| Crystal | Case | Functional | Remark | Result |
|---|---|---|---|---|
| wurtzite AlN | Be substituting for Al complexed with Hf substituting for Al, charge -1, spin 1/2, about C1 symmetry, nucleus: Be with 4 N at 1.77 to 1.94 Å, part of the defect, 2.92 Å from the atom with the most spin | r²SCAN on HSE06 geometries | - | A_iso(⁹Be) -0.78 MHz; ⁹Be anisotropic hyperfine parameter b (A∥ = a + 2b) -0.21 MHz; e²qQ/h (⁹Be) 0.41 MHz; Voronoi atomic spin population ρ 0.004 electrons |
| 4H-SiC | Be substituting for Si complexed with F substituting for C, 4H polytype, charge 0, spin 1/2, on the hexagonal site of Si and the quasi-cubic site of C, about C1 symmetry, nucleus: Be with 3 C at 1.79 to 1.80 Å, part of the defect, 3.58 Å from the atom with the most spin | hybrid DFT (HSE06) | this charge is never the stable one | A_iso(⁹Be) -0.29 MHz; ⁹Be anisotropic hyperfine parameter b (A∥ = a + 2b) -0.39 MHz; e²qQ/h (⁹Be) 2.26 MHz; asymmetry of the EFG tensor 0.01; Voronoi atomic spin population ρ 0.021 electrons; l = 1 component of the spin population in the atom's PAW sphere 0.006 electrons |
| diamond (C) | substitutional Be atom complexed with a substitutional N atom, charge +1, spin 1, about C3v symmetry, nucleus: Be with 1 N at 1.59 Å and 3 C at 1.71 Å, part of the defect, 1.71 Å from the atom with the most spin | hybrid DFT (HSE06) | - | A_iso(⁹Be) 3.18 MHz; ⁹Be anisotropic hyperfine parameter b (A∥ = a + 2b) 1.89 MHz; e²qQ/h (⁹Be) -0.62 MHz; asymmetry of the EFG tensor 0.00; Voronoi atomic spin population ρ 0.224 electrons; PAW-sphere s spin population of the atom -0.001 electrons |